Crystal; Symmetry; Case; Theory; Remark; Result
monoclinic C2 Fe1 N2 S2; #12; +0.75% strain applied along the [100] axis; PBEsol+DMFT; not the ground state; "maximum long-time d-shell magnetic moment in the paramagnetic phase 3.764 Bohr magnetons; max. d-shell μ_inst 3.806 Bohr magnetons"
rhombohedral Mo1 S6 V2; #148; +0.8% strain applied along the [11-20] axis; PBEsol+DMFT; -; "maximum long-time d-shell magnetic moment in the paramagnetic phase 0.379 Bohr magnetons; max. d-shell μ_inst 1.852 Bohr magnetons; quasiparticle mass enhancement factor m*/m_b 1.318"
PdFeOTe; P4/nmm; -; PBEsol+DMFT; -; "maximum long-time d-shell magnetic moment in the paramagnetic phase 3.105 Bohr magnetons; max. d-shell μ_inst 3.248 Bohr magnetons"
cubic Co1 Cs2 H6 K1; #225; -; PBEsol+DMFT; -; "maximum long-time d-shell magnetic moment in the paramagnetic phase 0.000 Bohr magnetons; max. d-shell μ_inst 1.188 Bohr magnetons"
orthorhombic C4 Hf3 V1; #47; -; PBEsol+DMFT; -; "maximum long-time d-shell magnetic moment in the paramagnetic phase 0.155 Bohr magnetons; max. d-shell μ_inst 1.739 Bohr magnetons; quasiparticle mass enhancement factor m*/m_b 1.113"
tetragonal Ge2 Nb1 Si2 W1; #99; -; PBEsol+DMFT; -; "maximum long-time d-shell magnetic moment in the paramagnetic phase 0.057 Bohr magnetons; max. d-shell μ_inst 1.716 Bohr magnetons; quasiparticle mass enhancement factor m*/m_b 1.039"
orthorhombic Ag1 Pd1 Ta1; #40; -; PBEsol+DMFT; -; "maximum long-time d-shell magnetic moment in the paramagnetic phase 0.013 Bohr magnetons; max. d-shell μ_inst 0.796 Bohr magnetons; quasiparticle mass enhancement factor m*/m_b 1.008"
W2VC3; Cm; -; PBEsol+DMFT; -; "maximum long-time d-shell magnetic moment in the paramagnetic phase 0.175 Bohr magnetons; max. d-shell μ_inst 1.742 Bohr magnetons; quasiparticle mass enhancement factor m*/m_b 1.110"
RuSi; Cmcm; on the lattice of PtSi; PBEsol+DMFT; -; "maximum long-time d-shell magnetic moment in the paramagnetic phase 0.150 Bohr magnetons; max. d-shell μ_inst 1.474 Bohr magnetons; quasiparticle mass enhancement factor m*/m_b 1.203"
tetragonal Co4 Ga3 Ge1; #123; -; PBEsol+DMFT; -; "maximum long-time d-shell magnetic moment in the paramagnetic phase 0.308 Bohr magnetons; max. d-shell μ_inst 1.381 Bohr magnetons; quasiparticle mass enhancement factor m*/m_b 1.581"
rhombohedral As1 Nb2 P1; #160; -; PBEsol+DMFT; -; "maximum long-time d-shell magnetic moment in the paramagnetic phase 0.159 Bohr magnetons; max. d-shell μ_inst 1.742 Bohr magnetons; quasiparticle mass enhancement factor m*/m_b 1.114"
Mn2Ge; P63/mmc; +3% shear strain between [0001] and [11-20]; PBEsol+DMFT; -; "maximum long-time d-shell magnetic moment in the paramagnetic phase 3.229 Bohr magnetons; max. d-shell μ_inst 3.454 Bohr magnetons"
orthorhombic Mo1 Si2; #63; -; PBEsol+DMFT; -; "maximum long-time d-shell magnetic moment in the paramagnetic phase 0.075 Bohr magnetons; max. d-shell μ_inst 1.681 Bohr magnetons; quasiparticle mass enhancement factor m*/m_b 1.056"
orthorhombic Ni2 Sn1 Zr2; #65; ε_biax = +1.5% in the (010) plane; PBEsol+DMFT; -; "maximum long-time d-shell magnetic moment in the paramagnetic phase 0.062 Bohr magnetons; max. d-shell μ_inst 1.039 Bohr magnetons; quasiparticle mass enhancement factor m*/m_b 1.098"
rhombohedral Al1 C1 V2; #166; -; PBEsol+DMFT; -; "maximum long-time d-shell magnetic moment in the paramagnetic phase 0.229 Bohr magnetons; max. d-shell μ_inst 1.803 Bohr magnetons; quasiparticle mass enhancement factor m*/m_b 1.250"
rhombohedral Ca1 Rh3 Sr1 Zn1; #160; -; PBEsol+DMFT; -; "maximum long-time d-shell magnetic moment in the paramagnetic phase 0.115 Bohr magnetons; max. d-shell μ_inst 1.079 Bohr magnetons; quasiparticle mass enhancement factor m*/m_b 1.212"
tetragonal Hf1 Ir1 Ru1 Si2; #119; -; PBEsol+DMFT; -; "maximum long-time d-shell magnetic moment in the paramagnetic phase 0.055 Bohr magnetons; max. d-shell μ_inst 1.394 Bohr magnetons; quasiparticle mass enhancement factor m*/m_b 1.034"
hexagonal Ag2 Al3 Pd1 Zr3; #189; -; PBEsol+DMFT; -; "maximum long-time d-shell magnetic moment in the paramagnetic phase 0.020 Bohr magnetons; max. d-shell μ_inst 0.776 Bohr magnetons; quasiparticle mass enhancement factor m*/m_b 1.001"
B2 RhAl; Pm-3m; -; PBEsol+DMFT; -; "maximum long-time d-shell magnetic moment in the paramagnetic phase 0.062 Bohr magnetons; max. d-shell μ_inst 1.120 Bohr magnetons; quasiparticle mass enhancement factor m*/m_b 1.072"
V2Tl; I4/mmm; -; PBEsol+DMFT; -; "maximum long-time d-shell magnetic moment in the paramagnetic phase 0.273 Bohr magnetons; max. d-shell μ_inst 1.952 Bohr magnetons; quasiparticle mass enhancement factor m*/m_b 1.380"
tetragonal Al2 Mo1 Pt1; #123; -; PBEsol+DMFT; -; "maximum long-time d-shell magnetic moment in the paramagnetic phase 0.400 Bohr magnetons; max. d-shell μ_inst 1.792 Bohr magnetons; quasiparticle mass enhancement factor m*/m_b 1.315"
Ba3RhO6; C2/m; -; PBEsol+DMFT; not the ground state; "maximum long-time d-shell magnetic moment in the paramagnetic phase 1.880 Bohr magnetons; max. d-shell μ_inst 2.309 Bohr magnetons"
tetragonal Ag1 C1 Ru1 Sc2; #123; -; PBEsol+DMFT; -; "maximum long-time d-shell magnetic moment in the paramagnetic phase 0.063 Bohr magnetons; max. d-shell μ_inst 1.500 Bohr magnetons; quasiparticle mass enhancement factor m*/m_b 1.042"
A15 V3Au; Pm-3n; -; PBEsol+DMFT; -; "maximum long-time d-shell magnetic moment in the paramagnetic phase 0.491 Bohr magnetons; max. d-shell μ_inst 1.973 Bohr magnetons; quasiparticle mass enhancement factor m*/m_b 1.486"
isoferroplatinum (FePt3); -; ε = +3% along [110], all other strain components zero; PBEsol+DMFT; not the ground state; "maximum long-time d-shell magnetic moment in the paramagnetic phase 2.956 Bohr magnetons; max. d-shell μ_inst 3.085 Bohr magnetons"
monoclinic C1 Ta1 V1; #11; -; PBEsol+DMFT; -; "maximum long-time d-shell magnetic moment in the paramagnetic phase 0.133 Bohr magnetons; max. d-shell μ_inst 1.779 Bohr magnetons; quasiparticle mass enhancement factor m*/m_b 1.156"
trigonal Hg1 Mn3 Se1 Te3; #156; -; PBEsol+DMFT; not the ground state; "maximum long-time d-shell magnetic moment in the paramagnetic phase 4.848 Bohr magnetons; max. d-shell μ_inst 4.864 Bohr magnetons"
orthorhombic Cu1 O3 Sr2; #71; -; PBEsol+DMFT; -; "maximum long-time d-shell magnetic moment in the paramagnetic phase 0.139 Bohr magnetons; max. d-shell μ_inst 0.760 Bohr magnetons; quasiparticle mass enhancement factor m*/m_b 1.616"
cubic Al1 Ir1 Rh1 Zn1; #216; ε_biax = -1.6% in the (110) plane; PBEsol+DMFT; -; "maximum long-time d-shell magnetic moment in the paramagnetic phase 0.000 Bohr magnetons; max. d-shell μ_inst 1.096 Bohr magnetons; quasiparticle mass enhancement factor m*/m_b 1.041"
orthorhombic Cs2 Na2 Te4 Ti1; #21; -; PBEsol+DMFT; -; "maximum long-time d-shell magnetic moment in the paramagnetic phase 0.000 Bohr magnetons; max. d-shell μ_inst 1.542 Bohr magnetons"
HfTiSi4C6; Cm; -; PBEsol+DMFT; -; "maximum long-time d-shell magnetic moment in the paramagnetic phase 0.000 Bohr magnetons; max. d-shell μ_inst 1.427 Bohr magnetons"
cubic Ni1 Si2; #225; shear strain of +6.75% between the [110] and [001] directions; PBEsol+DMFT; -; "maximum long-time d-shell magnetic moment in the paramagnetic phase 0.023 Bohr magnetons; max. d-shell μ_inst 0.976 Bohr magnetons; quasiparticle mass enhancement factor m*/m_b 1.062"